First-principles data

amorphous HfO$_2$ with 6.7 OH/nm², HfCl4 adsorbed on a full inhibitor layer of benzoic acid (bound by PhCOOH + OH* → C7H5O2* + H2O; 5.0 per nm²), 1.19 nm² cell | r2SCAN+rVV10 (remark: not checked against measurements; one patch of a glass that a learned potential made) | E$_{ads}$ of the molecule (negative = bound) -0.43 eV